With HSE12, we obtain for Mg3Zn3S4Se2 [P4mm] (at the lattice parameters of Mg3Cd3S4Se2) a theoretical minimum direct band gap of 1.971 eV.

With r2SCANh+SOC, we obtain for orthorhombic cesium lead bromide (+2.4% uniaxial strain parallel to [100]) a theoretical minimum direct band gap of 3.412 eV.

With DD-r2SCANH, we obtain for YSI [Pmmn] a theoretical minimum direct band gap of 4.512 eV.

With mTASK, we obtain for Li3MoO3F3 [R3] (+2% (0001) biaxial strain) a theoretical minimum direct band gap of 5.343 eV.